{"formula": "Ba2Mn2Sb2O", "sg": "P63/mmc", "case": "at 600 K", "xc": "r2SCAN+rVV10", "cubic forces at classical thermal displacements percent of harmonic": 28, "four phonon percent of heat carrying phonons scattering": 14, "tunnelling percent of conductivity": 6}
{"formula": "AlGa2BiSe6", "sg": "C2/c", "case": "at 300 K", "xc": "r2SCAN+rVV10", "cubic forces at classical thermal displacements percent of harmonic": 18, "four phonon percent of heat carrying phonons scattering": 17, "tunnelling percent of conductivity": 9}
{"formula": "cryolite-type sodium hexahydroaluminate", "case": "at 300 K", "xc": "r2SCAN", "cubic forces at classical thermal displacements percent of harmonic": 22, "four phonon percent of heat carrying phonons scattering": 18, "tunnelling percent of conductivity": 18}
{"formula": "Cr4InMnSe8", "sg": "F-43m", "case": "at 300 K", "xc": "r2SCAN", "cubic forces at classical thermal displacements percent of harmonic": 19, "four phonon percent of heat carrying phonons scattering": 5, "tunnelling percent of conductivity": 3}
{"formula": "ZnLa2Se4", "sg": "Fd-3m", "case": "at 300 K", "xc": "r2SCAN+rVV10", "cubic forces at classical thermal displacements percent of harmonic": 23, "four phonon percent of heat carrying phonons scattering": 18, "tunnelling percent of conductivity": 12}
{"formula": "Mo2GdCsO8", "sg": "P2/c", "case": "at 300 K", "xc": "r2SCAN", "cubic forces at classical thermal displacements percent of harmonic": 14, "four phonon percent of heat carrying phonons scattering": 12, "tunnelling percent of conductivity": 27}
{"formula": "orthorhombic silicon diphosphide", "sg": "Pbam", "case": "at 600 K", "xc": "r2SCAN+rVV10", "cubic forces at classical thermal displacements percent of harmonic": 19, "four phonon percent of heat carrying phonons scattering": 13, "tunnelling percent of conductivity": 1}
{"formula": "ordered CaTe0.2Se0.8", "sg": "I4/m", "case": "at 300 K", "xc": "r2SCAN+rVV10", "cubic forces at classical thermal displacements percent of harmonic": 18, "four phonon percent of heat carrying phonons scattering": 9, "tunnelling percent of conductivity": 3}
{"formula": "AlZn2AgTe4", "sg": "I-42m", "case": "at 300 K", "xc": "r2SCAN+rVV10", "cubic forces at classical thermal displacements percent of harmonic": 22, "four phonon percent of heat carrying phonons scattering": 22, "tunnelling percent of conductivity": 2}
{"formula": "W2CuYbO8", "sg": "P2/c", "case": "at 600 K", "xc": "r2SCAN", "cubic forces at classical thermal displacements percent of harmonic": 23, "four phonon percent of heat carrying phonons scattering": 15, "tunnelling percent of conductivity": 45}
{"formula": "manganese metagermanate ilmenite", "case": "at 300 K", "xc": "r2SCAN+U", "cubic forces at classical thermal displacements percent of harmonic": 13, "four phonon percent of heat carrying phonons scattering": 6, "tunnelling percent of conductivity": 3}
{"formula": "NbCoBa2O6", "sg": "I4/mmm", "case": "at 300 K", "xc": "r2SCAN+U", "cubic forces at classical thermal displacements percent of harmonic": 16, "four phonon percent of heat carrying phonons scattering": 9, "tunnelling percent of conductivity": 9}
{"formula": "Bi2O6Se", "sg": "Ccce", "case": "at 300 K", "xc": "r2SCAN", "cubic forces at classical thermal displacements percent of harmonic": 15, "four phonon percent of heat carrying phonons scattering": 17, "tunnelling percent of conductivity": 28}
{"formula": "BaGeAs2O8", "sg": "C2/m", "case": "at 300 K", "xc": "r2SCAN", "cubic forces at classical thermal displacements percent of harmonic": 14, "four phonon percent of heat carrying phonons scattering": 17, "tunnelling percent of conductivity": 11}
{"formula": "InBiSe2", "sg": "R3m", "case": "at 300 K", "xc": "r2SCAN+rVV10", "cubic forces at classical thermal displacements percent of harmonic": 25, "four phonon percent of heat carrying phonons scattering": 11, "tunnelling percent of conductivity": 12}
{"formula": "SrCoAs2O7", "sg": "P21/c", "case": "at 600 K", "xc": "r2SCAN+U", "cubic forces at classical thermal displacements percent of harmonic": 23, "four phonon percent of heat carrying phonons scattering": 14, "tunnelling percent of conductivity": 37}